Simulation summary

[optB86b-vdW] antiparallel bilayer of CdI2-type PbCl2 midway between AbC AcB and AbC BaC stacking, anion positions in capital letters, lowest atomic plane first (remark: not checked against measurements): E − E(AbC AcB) = 27.08 meV per unit cell, van der Waals gap (distance between facing atomic planes) = 2.898 Å
[r²SCAN+rVV10] antiparallel bilayer of CdI2-type PbBr2 in AbC CbA stacking, anion positions in capital letters, lowest atomic plane first (remark: not checked against measurements): E − E(AbC AcB) = 78.11 meV per unit cell, van der Waals gap (distance between facing atomic planes) = 3.855 Å